Simulation summary

With BLYP, we obtain for VNi4S4 (vanadium nickel sulfide) [No. 121] (same cell size and shape as HfNi4S4) an electronic DOS in a window of about ±0.2 eV centered on the Fermi energy of 1.159 states/eV per atom.
Calculations on BaPrAlO4 [I4mm] with DFT-PBEsol yield a formation energy of -3.13 eV/atom.
In the lab, TiN (phase not stated) shows a band gap of 0 eV (metallic, no gap). With DFT (LDA), we obtain for B3 TiN a calculated band gap of 0.00 eV.
Calculations on TiO2 (titanium oxide) [No. 141] with DFT-r2SCAN yield an energy relative to the P63/mmc phase of 0.81 meV atom⁻¹.
Calculations on CrVZrN3 [P3m1] (+1.5% biaxial strain in the (0001) plane) with DFT (LDA) yield an electronic DOS in a window of about ±0.2 eV centered on the Fermi energy of 0.581 states/eV per atom, a spin polarization near EF of -3.11 %, a maximum local spin moment of 1.671 Bohr magnetons, a magnetocrystalline anisotropy per atom (positive favours an easy axis over an easy plane) of -0.001 meV atom⁻¹, an E_MCA/V (easy axis positive) of -0.012 MJ/m³ and an orbital moment m_orb of the most strongly magnetic element of -0.019 Bohr magnetons.
Calculations on BaPt2As (barium platinum arsenide) [No. 122] with DFT-HSE06 (remark: doubtful) yield an electronic DOS in a window of about ±0.2 eV centered on the Fermi energy of 0.220 states/eV per atom.
With HLE17, we obtain for ordered Zr0.75Ti0.25O2 [No. 121] a hole effective mass mh* harmonically averaged over directions of 1.882 m_e.
With PBE+U, we obtain for V2S3O9 [No. 1] a maximum local spin moment of 1.890 Bohr magnetons.